{"compound": "tetragonal HfTiAl2(112) surface", "space_group": "I4/mmm", "method": "r2SCAN", "E_vac − EF [eV]": 4.2}